Mg2Zn2Si4P3N5 (space group P1), +2% uniaxial strain along [100]
functional: DFT (PBE)
electron effective mass: 0.59 electron masses

orthorhombic BaCaH₄ (space group Pmn2₁)
functional: DFT (PBE)
electron effective mass: 1.06 electron masses